intact Si–Si bond near the interface between SiO<sub>2</sub> and relaxed Si<sub>0.5</sub>Ge<sub>0.5</sub>(001), d<sub>int</sub> = 0.7 Å (in Si<sub>0.5</sub>Ge<sub>0.5</sub>, from interface #2) / HSE06 (remark: one site in one model; shallow levels aren't counted) / stable charge state for E<sub>F</sub> from E<sub>V</sub> to E<sub>C</sub> in Si<sub>0.5</sub>Ge<sub>0.5</sub> 0.00 e